{"formula": "CuSnZr", "sg": "Pnma", "xc": "OFR2", "computed bandgap energy [eV]": 0.00}
{"formula": "BiSbTe3", "sg": "P21/m", "xc": "HSE06@PBE", "computed bandgap energy [eV]": 0.61}
{"formula": "Al3Ru", "sg": "P42/mnm", "case": "(001) surface plane, film thickness 9.8 Å", "xc": "HSEsol", "computed bandgap energy [eV]": 0.00}
{"formula": "Ag2Zn2TeO6", "sg": "C2/m", "xc": "EV93", "computed bandgap energy [eV]": 1.05}
{"formula": "CoCu3Ni", "sg": "R3m", "case": "(11-20) surface plane, film thickness 3.7 Å", "xc": "AM05", "computed bandgap energy [eV]": 0.00}
{"formula": "HgTm", "sg": "Pm-3m", "xc": "DFT-PBEsol", "computed bandgap energy [eV]": 0.00}
{"formula": "N3Sc2Zr2", "sg": "C2/m", "case": "(001) surface plane, film thickness 16.3 Å", "xc": "hybrid DFT (HSE06)", "computed bandgap energy [eV]": 0.00}
{"formula": "CsRb4F5", "sg": "C2/m", "case": "(100) surface, 11.6 Å film", "xc": "DFT (r2SCAN)", "computed bandgap energy [eV]": 4.72}
{"formula": "MgNiP", "sg": "P4/nmm", "case": "(100) surface plane, film thickness 7.5 Å", "xc": "PBEsol+DMFT", "computed bandgap energy [eV]": 0.00}
{"formula": "Mo4RuRh7Co4", "sg": "Fmm2", "xc": "hybrid DFT (HSE06)", "computed bandgap energy [eV]": 0.00}
{"formula": "PtTaNbS4Se2", "sg": "Cm", "xc": "HSE06+D3(BJ)", "computed bandgap energy [eV]": 0.00}
{"formula": "Au5HfZn4", "sg": "P4/mmm", "case": "(110) surface plane, film thickness 6.6 Å", "xc": "hybrid DFT (HSE06)", "computed bandgap energy [eV]": 0.00}
{"formula": "AgIn8", "sg": "I4/mmm", "case": "(101) surface plane, film thickness 8.2 Å", "xc": "hybrid DFT (HSE06)", "computed bandgap energy [eV]": 0.00}
{"formula": "CoFeSi", "sg": "Pnma", "case": "(010) surface plane, film thickness 7.4 Å", "xc": "DFT (LDA)", "computed bandgap energy [eV]": 0.00}
{"formula": "AsBaSc", "sg": "P4/nmm", "case": "(101) surface plane, film thickness 15.9 Å", "xc": "r2SCAN+SOC", "computed bandgap energy [eV]": 0.00}
{"formula": "CoPd3", "sg": "I4/mmm", "case": "(100) surface plane, film thickness 7.6 Å", "xc": "hybrid DFT (HSE06)", "computed bandgap energy [eV]": 0.00}